First-principles data

Task: estimate the GGA-PBEsol result for SrTcO3 in Imma.
Answer: density of states within about 0.4 eV of the Fermi level 0.640 states/eV per atom

Q: What does r²SCAN give for Mo₇Ni in No. 229?
A: The density of states within about 0.4 eV of the Fermi level is 0.840 states/eV per atom.